First-principles data

(10-10) alpha-NaS surface, 4.4 Å thin film | DFT-PBEsol | mean distance to the nearest neighbour 2.418 Å | distance between the film's outermost nuclei 2.399 Å | shortest distance between two atoms 2.139 Å
gallium oxide (Ga2O3), film with its surfaces parallel to the (0001) planes, thickness ~9 Å, Y replacing the outermost Ga atoms | HSE06@PBE | calculated band gap 2.93 eV
Mg2ZnO3 in Immm, (001) surface, 18.2 Å film | DFT (LDA) (remark: doubtful: it includes the strain energy of another functional's geometry) | surface energy 2.34 J/m2
geikielite (MgO3Ti), (0001) facet, 9.2 Å thin film | BLYP | electron affinity 2.18 eV
low cristobalite (O2Si), (100) facet, 5.1 Å thin film | non-SCC DFTB (tight binding) | surface energy 0.88 J/m2; vs experiment: O2Si (amorphous): mean surface energy 0.26 J/m² (296 K, total surface energy (enthalpy), heat of solution)
copper bismuth oxide (CuBiO3) in R-3c, rhombohedral | MACE-MPA-0 (machine-learned potential) | bulk modulus 78 GPa
(100) Br2CuO2Sr2 surface in I4/mmm, tetragonal, 8.0 Å thin film | DFT (LDA) | density of states within about 0.2 eV of the Fermi level 0.364 states/eV per atom
ordered Hf0.25Zr0.75O2 in C222, orthorhombic | DFT-PBEsol | density 5.691 g/cm³ | mean distance to the nearest neighbour 2.059 Å | lattice constant a 5.648 Å | lattice constant b 10.61 Å | lattice constant c 5.648 Å | mean distance from Zr to its 6 nearest neighbours 2.092 Å
sodium silver aluminum oxide (Na2AgAl3O6) in C2/m, monoclinic, Sn_Al center (site 2 of 2), substitution level 1/12 | PBE+D3(BJ) | calculated widest gap near the Fermi level 1.873 eV | calculated gap between filled and empty levels 0.000 eV
tin lead sulfide (SnPb2S3) in Immm, orthorhombic, (100) facet, 8.3 Å thin film | PW91 | surface energy 0.21 J/m2
As2Fe3Pt3Sb in P-62m, hexagonal | DFT-PBE | volume 15.7 Å³/atom
Hf3ZrSe8 in C2/m, sheet, 2 layers | PBE+D3(BJ) | ionization energy 5.45 eV